Simulation summary

transition-state theory on rev-vdW-DF2//r2SCAN+rVV10 predicts that the reaction GeH4(g) → GeH3* + H* (dissociative adsorption) at the two atoms of one dimer (bare Si and bare Si) on bare Si(001)-2×1 in a supercell containing four dimers (1.18 nm² cell) (remark: r2SCAN+rVV10 missed its lab check on barriers) has a log10 of the rate of crossing the barrier in s⁻¹ (from the gas at 1 Torr, per free site, 400 °C) of 2.8, a log10 of the rate of crossing the barrier in s⁻¹ (from the gas at 1 Torr, per free site, 600 °C) of 2.9, a log10 of the rate of crossing the barrier in s⁻¹ (from the gas at 1 Torr, per free site, 800 °C) of 2.9, a log10 of the rate of crossing the barrier in s⁻¹ (from the gas at 1 Torr, per free site, 1000 °C) of 3.0, a log10 of the rate constant of crossing the barrier in s⁻¹ (from the adsorbed state, 400 °C) of 9.6 and a log10 of the rate constant of crossing the barrier in s⁻¹ (from the adsorbed state, 600 °C) of 10.3.

RPBE//rev-vdW-DF2 gives cyclo[CCH2CH2CHCCHCH2CH]* + * → cyclo[CCCH2CH2CCHCH2CH]* + H* over Ir(111) an activation barrier from the adsorbed reactant of 0.36 eV.

r2SCAN+rVV10 predicts that a free-standing (001) slab of polar orthorhombic (Pca21) ZrO2 with 4 cation layers (polar axis c, with 2 H2O taken up on each face per 27 Å² cell, faces named by its polarization as cut) (remark: not checked against measurements; the film left that phase as it relaxed, and what it became depends on the search) has a mean bond length of O bound to 3 cations (at the polarization's negative face) of 2.10 Å, a mean Bader charge of O bound to 3 cations (at the polarization's negative face) of -1.31 e, a mean bond length of OH bound to 2 cations (at the polarization's negative face) of 2.21 Å and a mean Bader charge of OH bound to 2 cations (at the polarization's negative face) of -0.70 e.

optB88-vdW//r2SCAN+rVV10 predicts that MoO2Br2 adsorbed on a full inhibitor layer of acetic acid (bound by AcOH + OH* → C2H3O2* + H2O; 5.4 per nm²) on a-Al2O3 with an OH site density of 7.2 sites/nm² (1.11 nm² cell) (remark: not checked against measurements; one patch of a glass that a learned potential made; the reference layer relaxed to a lower form; the slab has a lower form) has a molecular adsorption energy (negative if bound) of -0.90 eV.

transition-state theory on HSE06-D3(BJ)//r2SCAN+rVV10 gives the reaction [CO2]H* + RuO4 → [CO2]ORuO2(OH)* at a full inhibitor layer of HCOOH (bound by HCOOH + NH2* → CHO2* + NH3; 4.3 per nm²) on non-crystalline Si3N4 with 4.3 surface NH2 and 4.3 surface NH per square nanometer (1.16 nm² cell, gas at 10 Pa) (remark: not checked against measurements; its edge-sharing tetrahedra may be unusually reactive; one patch of a glass that a learned potential made; the slab has a lower form; with estimated vibrations) a log10 of the net rate per site in s⁻¹, ignoring competing reactions (150 °C) of -3.4, a log10 of the net rate per site in s⁻¹, ignoring competing reactions (250 °C) of -2.9 and a log10 of the net rate per site in s⁻¹, ignoring competing reactions (350 °C) of -2.4.

r2SCAN+rVV10 predicts that free-standing h-BN monolayer with one B vacancy and one W adatom, at 2% biaxial tensile strain (at the transition state for passing through) has a distance from the sheet's mid-plane of 0.20 Å, a Bader charge of W of 1.51 e, a Hirshfeld moment of W of 0.68 μB, a net spin moment of 1 μB, a shortest W-N distance of 1.83 Å and a shortest W-B distance of 2.56 Å.

ωB97M-V//r2SCAN+rVV10 predicts that the reaction O-H* + HfCl4 → O-HfCl3* + HCl at a full inhibitor layer of bis(dimethylamino)dimethylsilane (bound by SiMe2(NMe2)2 + H* → SiC4H12N* + C2H7N; 1.7 per nm²), less one molecule per cell, on a-HfO2 with an OH site density of 6.7 sites/nm² (1.19 nm² cell) (remark: not checked against measurements; one patch of a glass that a learned potential made) has a reaction energy (from the separated reactants to the separated products) of -1.30 eV.

RPBE ΔSCF on r2SCAN+rVV10 geometries gives a P atom (in HP; bonded to H, and to 4 W of the surface) of reacted PH3 (split into HP (on W) and 2 × H (on W)) on clean W(110) surface (coverage 0.88 per nm²) (remark: not checked against measurements; other products may be lower) a core-level P 2p3/2 binding-energy shift (relative to P bonded to 3 H in gaseous PH3, after adding the adsorbate-free surface's work function) of -3.09 eV.

PBE0-D3(BJ)//ωB97X-D3(BJ) predicts that the gas-phase dissociation AlBr3(SMe2) → AlBr2(SMe2) + Br (remark: not checked against measurements) has a bond dissociation energy at 0 K of 4.39 eV.

r2SCAN with a full core hole predicts that an O atom (of a hydroxyl; neighbours In at 2.12 Å (which has 5 O), In at 2.16 Å (5 O), Zn at 2.46 Å (5 O); H at 1.040 Å; 1.04 Å from the defect) at interstitial H (charge +1; as a hydroxyl; nearest metals Zn at 2.4 Å, In at 2.5 Å, Zn at 2.6 Å, In at 2.7 Å and Zn at 2.7 Å) in amorphous InZnO_x (In/Zn = 1/1) (1 eV broadening, energy scale calibrated to ZnO's measured peak) (remark: not checked against measurements; a learned potential made the glass; includes a lasting rearrangement of the glass) has a peak cross-section of the O K-edge absorption (1st of 4 peaks) of 0.64 Mb, a peak cross-section of the O K-edge absorption (2nd of 4 peaks) of 0.69 Mb, a peak cross-section of the O K-edge absorption (3rd of 4 peaks) of 1.58 Mb and a peak cross-section of the O K-edge absorption (4th of 4 peaks) of 0.42 Mb.

r2SCAN-D4/SMD//B3LYP-D4 gives HF2⁻-induced rupture of the Si–Si bond in the model SiGe cluster SiH(GeH3)2-SiH3 in water (3 further explicit waters, etchant at 1 mol/L, associative path) (remark: this method missed its lab check; the change with temperature is unreliable) a log10 of the Eyring rate per bond in s⁻¹ (80 °C, 1 mol/L of etchant) of -5.8.

rev-vdW-DF2 gives Ag substituting for one Ru atom at a depth of 1.3 Å in Al-terminated RuAl(100) a height of Ag above the clean surface's top atoms of -1.31 Å, a displacement of Ag from the lattice site of 0.05 Å, a distance from Ag to the nearest Al of 2.65 Å, a distance from Ag to the nearest Ru of 2.92 Å, a Bader charge of Ag of -1.07 e and a largest displacement of a host atom of 0.17 Å.